{"formula": "Co(Me-amd)2 adsorbed on Si-terminated CoSi2(111) precovered with 2.7 N(CH3)2 per nm²", "case": "1.49 nm² cell, Me-amd: N,N'-dimethylacetamidinate", "xc": "rev-vdW-DF2", "remark": "an adsorbed state may be short-lived", "longest Co–N bond in the adsorbed species [Å]": 2.27}